ZrNbSb in #62, point defect V$_\text{Sb}$ (q = 0), supercell size: 24 atoms by DFT-r2SCAN → mean outward shift of the defect site's first shell of neighbours -0.098 Å, largest shift of a host atom 0.172 Å
SrMg$_{6}$Ge$_{2}$ in #123 by DFT-r2SCAN → density of states within about 0.4 eV of the Fermi level 0.305 states/eV per atom
TiAl3-type Pd$_{3}$In, point defect Ag$_\text{In}$, 1-in-8 replacement by DFT-HSE06 → density of states within about 0.4 eV of the Fermi level 0.328 states/eV per atom
MgScZrIr(110) surface in #216, 4.7 Å slab by r²SCAN+D3(BJ)-ATM → work function 3.78 eV